| crystal | space group | system | functional | remark | result |
|---|---|---|---|---|---|
| Al2ScLaO6 | R32 | - | SevenNet-0+D3(BJ) (machine-learned potential) | - | softest optical mode frequency at q = 0 (negative if unstable) -202.4 1/cm |
| Be3AlPBi2 | P-6m2 | - | PET-MAD-S 1.6 (machine-learned potential) | without LO-TO splitting | highest optical phonon frequency at Γ 584 1/cm |
| TaVO5 | Pm | - | PBE | doubtful | average electron effective mass 1.20 m₀ |
| Nb2TaK3O9 | Cmmm | (001)-plane biaxial strain: +1.6%, cell clamped out of plane | MACE-MPA-0 (machine-learned potential) | - | strain energy 8.484 meV/atom; average in-plane stress (σ_xx + σ_yy)/2 (tensile > 0) 6.153 GPa |